According to r2SCAN+U, Be₂F₁₃Hg₂V₂ [P1̄] has an atomic volume of 29 Å³/atom.

At the r2SCAN+rVV10 level, Cl₄PbTl₂ [I4̄2d] shows an atomic volume of 28 Å³/atom.

At the r2SCAN+rVV10 level, Cu2GeSe2S [Imm2] shows an atomic volume of 20 Å³/atom.

According to r2SCAN+rVV10, Br₁₂Cs₄Ge₃ [R3̄m] has an atomic volume of 34 Å³/atom.